Simulation summary

compound & case & theory & stretched C-H bond length in the TS geometry (bond breaking) [Å] & hydrogen-oxygen distance in the activated complex (bond being formed) [Å] & magnitude of the TS imaginary frequency with the slab atoms held fixed [cm⁻¹] & transition-state net Bader charge of the adsorbate [e] & ZPE difference between transition state and initial state [eV] \\
\hline
the reaction Ru(cymene)(chd)* + O* → Ru(cyclo[CH2CHCHCHCHCH])(cymene)* + OH* on Ru(10-11) & chd: 1,3-cyclohexadiene, cymene: p-cymene & rev-vdW-DF2 & 1.41 & 1.22 & 1342 & -0.92 & -0.20 \\